Calculated properties

Compound & System & Method & Remark & Vertical luminescence energy for valence-band hole capture, initial defect charge -1 [eV] \\
\hline
monoclinic HfO2 & carbon interstitial (C_i), net spin moment: 0 μB for charge 0, 1 μB for charge -1, metastable defect configuration for charge -1 & HSE06 & one charge is never the lowest (negative U); the host also self-traps holes; such energies were too low in their lab check & 2.50 \\